cubic O$_{3}$Y$_{2}$, vacancy on the O sublattice (V$_\text{O}$), charge 0, atom: Y with 5 O at 2.22 to 2.35 Å, 2.3 Å from the defect by HSE06 ΔSCF on r2SCAN geometries (remark: such values missed their lab check, which had only other elements) -> Y 3d core-level shift relative to the same site in the perfect crystal -0.65 eV, Y 3d binding energy minus its site-averaged value in the defect-free lattice -0.67 eV